Computed values

Task: estimate the r²SCAN + SOC result for electrons in CsTbS2 (P63/mmc).
Answer: Seebeck coefficient S at T = 300 K and doping concentration 1e+21 cm⁻³ -37 μV/K

Task: estimate the HSE06 + SOC result for hole carriers in LiMg2RuH7 (P6_3/mmc) (remark: The holes are so heavy that they may hop rather than move in bands, which the calculation assumes).
Answer: Seebeck coefficient S at T = 300 K and doping concentration 1e+18 cm⁻³ 780 μV/K, Seebeck coefficient S at T = 300 K and doping concentration 1e+19 cm⁻³ 582 μV/K, Seebeck coefficient S at T = 300 K and doping concentration 1e+20 cm⁻³ 384 μV/K and Seebeck coefficient S at T = 300 K and doping concentration 1e+21 cm⁻³ 192 μV/K

Q: What does HSE06 + SOC give for hole carriers in GeSi2S6 (C2/c)?
A: The Seebeck coefficient S at T = 300 K and doping concentration 1e+21 cm⁻³ is 55 μV/K.

Task: estimate the HSE06 + SOC result for mobile electrons in magnesium sulfide (R3m).
Answer: Seebeck coefficient S at T = 300 K and doping concentration 1e+18 cm⁻³ -325 μV/K and Seebeck coefficient S at T = 300 K and doping concentration 1e+19 cm⁻³ -145 μV/K

Q: What does HSE06 + SOC give for hole carriers in Ba5Bi2O10 (Cc) (remark: The holes are so heavy that they may hop rather than move in bands, which the calculation assumes)?
A: The Seebeck coefficient S at T = 300 K and doping concentration 1e+18 cm⁻³ is 796 μV/K, the Seebeck coefficient S at T = 300 K and doping concentration 1e+19 cm⁻³ is 598 μV/K, the Seebeck coefficient S at T = 300 K and doping concentration 1e+20 cm⁻³ is 399 μV/K and the Seebeck coefficient S at T = 300 K and doping concentration 1e+21 cm⁻³ is 203 μV/K.

Q: What does r²SCAN + SOC give for hole carriers in Ge4As2Te7 (R-3m) (remark: The undoped crystal's own electrons and holes change the coefficient by 10 μV/K or more up to 10¹⁸ per cm³ at 300 K, up to 10¹⁹ at 600 K and up to 10²⁰ at 900 K, and the second set's often at heavier doping and lower temperature too. Those values hang on the gap, and on giving electrons and holes the same relaxation time. r2SCAN can close a real gap)?
A: The Seebeck coefficient S at T = 300 K and doping concentration 1e+18 cm⁻³ is 77 μV/K and the Seebeck coefficient S at T = 300 K and doping concentration 1e+20 cm⁻³ is 112 μV/K.

Q: What does HSE06 + SOC give for mobile electrons in beta-cadmium diphosphide (P4_32_12)?
A: The Seebeck coefficient S at T = 300 K and doping concentration 1e+18 cm⁻³ is -520 μV/K, the Seebeck coefficient S at T = 300 K and doping concentration 1e+19 cm⁻³ is -323 μV/K, the Seebeck coefficient S at T = 300 K and doping concentration 1e+20 cm⁻³ is -141 μV/K and the Seebeck coefficient S at T = 300 K and doping concentration 1e+21 cm⁻³ is -36 μV/K.

Task: estimate the r²SCAN + SOC result for electrons in Ba2SnS4 (P21/c).
Answer: Seebeck coefficient S at T = 300 K and doping concentration 1e+21 cm⁻³ -35 μV/K

Task: estimate the HSE06 + SOC result for holes in LaCuSi (P63/mmc).
Answer: Seebeck coefficient S at T = 300 K and doping concentration 1e+21 cm⁻³ -6 μV/K

Task: estimate the HSE06 + SOC result for hole carriers in orthorhombic iron ditelluride.
Answer: Seebeck coefficient S at T = 300 K and doping concentration 1e+18 cm⁻³ 421 μV/K, Seebeck coefficient S at T = 300 K and doping concentration 1e+19 cm⁻³ 230 μV/K, Seebeck coefficient S at T = 300 K and doping concentration 1e+20 cm⁻³ 80 μV/K and Seebeck coefficient S at T = 300 K and doping concentration 1e+21 cm⁻³ 18 μV/K

Task: estimate the r²SCAN + SOC result for mobile electrons in Ba3Cd2Sb4 (C2/m) (remark: The undoped crystal's own electrons and holes change the coefficient by 10 μV/K or more up to 10²⁰ per cm³ at 300 K, up to 10²⁰ at 600 K and up to 10²⁰ at 900 K, and the second set's often at heavier doping and lower temperature too. Those values hang on the overlap, and on giving electrons and holes the same relaxation time. r2SCAN can close a real gap. HSE06 gives these bands no gap).
Answer: Seebeck coefficient S at T = 300 K and doping concentration 1e+18 cm⁻³ -8 μV/K and Seebeck coefficient S at T = 300 K and doping concentration 1e+20 cm⁻³ -25 μV/K

Task: estimate the r²SCAN + SOC result for hole carriers in HfZr2Se6 (P-3m1) (remark: The undoped crystal's own electrons and holes change the coefficient by 10 μV/K or more up to 10¹⁸ per cm³ at 600 K and up to 10¹⁹ at 900 K, and the second set's often at heavier doping and lower temperature too. Those values hang on the gap, and on giving electrons and holes the same relaxation time. r2SCAN usually makes a gap too narrow. HSE06 gives these bands a gap of 0.82 eV).
Answer: Seebeck coefficient S at T = 300 K and doping concentration 1e+21 cm⁻³ 31 μV/K

Task: estimate the HSE06 + SOC result for hole carriers in BaSn2S3 (P2_1/m).
Answer: Seebeck coefficient S at T = 300 K and doping concentration 1e+21 cm⁻³ 11 μV/K

Task: estimate the DFT-HSE06 result for hole carriers in Sm(OH)2Cl (Pnma).
Answer: Seebeck coefficient S at T = 300 K and doping concentration 1e+18 cm⁻³ 602 μV/K, Seebeck coefficient S at T = 300 K and doping concentration 1e+19 cm⁻³ 405 μV/K, Seebeck coefficient S at T = 300 K and doping concentration 1e+20 cm⁻³ 217 μV/K and Seebeck coefficient S at T = 300 K and doping concentration 1e+21 cm⁻³ 79 μV/K

Q: What does HSE06 + SOC give for hole carriers in Sr2CaSe3 (P-3m1)?
A: The Seebeck coefficient S at T = 300 K and doping concentration 1e+21 cm⁻³ is 33 μV/K.

Task: estimate the HSE06 + SOC result for mobile electrons in BaY6Si3B6O24F2 (P3m1).
Answer: Seebeck coefficient S at T = 300 K and doping concentration 1e+21 cm⁻³ -14 μV/K

Q: What does HSE06 + SOC give for holes in Cu3AsO4 (I-42m)?
A: The Seebeck coefficient S at T = 300 K and doping concentration 1e+18 cm⁻³ is 735 μV/K, the Seebeck coefficient S at T = 300 K and doping concentration 1e+19 cm⁻³ is 545 μV/K, the Seebeck coefficient S at T = 300 K and doping concentration 1e+20 cm⁻³ is 350 μV/K and the Seebeck coefficient S at T = 300 K and doping concentration 1e+21 cm⁻³ is 178 μV/K.

Task: estimate the HSE06 + SOC result for mobile electrons in lanthanum ditelluride (Pma2).
Answer: Seebeck coefficient S at T = 300 K and doping concentration 1e+21 cm⁻³ -33 μV/K

Q: What does HSE06 + SOC give for holes in Ba2ZnAsN (P21/m)?
A: The Seebeck coefficient S at T = 300 K and doping concentration 1e+21 cm⁻³ is 8 μV/K.

Task: estimate the HSE06 + SOC result for hole carriers in Pd2As (Cmc2_1).
Answer: Seebeck coefficient S at T = 300 K and doping concentration 1e+18 cm⁻³ -5 μV/K, Seebeck coefficient S at T = 300 K and doping concentration 1e+19 cm⁻³ -5 μV/K, Seebeck coefficient S at T = 300 K and doping concentration 1e+20 cm⁻³ -5 μV/K and Seebeck coefficient S at T = 300 K and doping concentration 1e+21 cm⁻³ -3 μV/K

Q: What does HSE06 + SOC give for holes in Cu2AuSbS4 (I-42m)?
A: The Seebeck coefficient S at T = 300 K and doping concentration 1e+18 cm⁻³ is 464 μV/K, the Seebeck coefficient S at T = 300 K and doping concentration 1e+19 cm⁻³ is 283 μV/K, the Seebeck coefficient S at T = 300 K and doping concentration 1e+20 cm⁻³ is 152 μV/K and the Seebeck coefficient S at T = 300 K and doping concentration 1e+21 cm⁻³ is 57 μV/K.

Q: What does HSE06 + SOC give for electrons in CaF2 (Pnma)?
A: The Seebeck coefficient S at T = 300 K and doping concentration 1e+18 cm⁻³ is -414 μV/K, the Seebeck coefficient S at T = 300 K and doping concentration 1e+19 cm⁻³ is -222 μV/K and the Seebeck coefficient S at T = 300 K and doping concentration 1e+20 cm⁻³ is -73 μV/K.

Q: What does HSE06 + SOC give for hole carriers in Ag2S3 (Fdd2)?
A: The Seebeck coefficient S at T = 300 K and doping concentration 1e+21 cm⁻³ is 22 μV/K.

Task: estimate the r²SCAN + SOC result for mobile electrons in Ba3YInS6 (R-3c).
Answer: Seebeck coefficient S at T = 300 K and doping concentration 1e+21 cm⁻³ -78 μV/K